First-principles data

| crystal | system | theory | remark | isotropic ⁹¹Zr hyperfine coupling a [MHz] |
|---|---|---|---|---|
| m-O2Zr | Zn-on-Zr substitution, charge -1, spin 1/2, about C1 symmetry, nucleus: Zr with 7 O at 2.02 to 2.33 Å, 4.67 Å from the atom with the most spin | PBEsol on HSE06 geometries | this charge is never the stable one; the isotropic part is numerically unsure by about 3 MHz; the isotropic part lacks core polarization | -9.76 |